When LaRhIrP2 (P4/nmm) is calculated with r²SCAN, the N_5d(EF) of La in states/(eV·La atom) is 0.51, the N_4f(EF) of La in states/(eV·La atom) is 0.095, the N_4d(EF) of Rh in states/(eV·Rh atom) is 0.81, the N_5d(EF) of Ir in states/(eV·Ir atom) is 0.28 and the N_3p(EF) of P in states/(eV·P atom) is 0.28.